a-InGaZnO4 obtained at a quenching rate of 3 K ps⁻¹, O atom (of a hydroxyl; neighbours Ga at 1.84 Å (which has 4 O), Ga at 1.99 Å (3 O); H at 1.017 Å; 1.02 Å from the defect) at interstitial H (charge -1; as a hydroxyl; nearest metals Ga at 2.4 Å, Ga at 2.4 Å, Zn at 2.5 Å, In at 3.1 Å and In at 3.2 Å) by r2SCAN (remark: not checked against measurements; a learned potential made the glass; metals trap two of the electrons, and in HSE06 such forms are almost never as stable as charge +1; includes a lasting rearrangement of the glass; without the cell's charged background, about 0.2 eV higher per unit of positive charge; with the core hole its sign may differ) -> initial-state chemical shift of the O 1s binding energy from its mean in the defect-free film 0.58 eV, ΔEB(O 1s, initial state) with respect to the same site in the defect-free cell 0.32 eV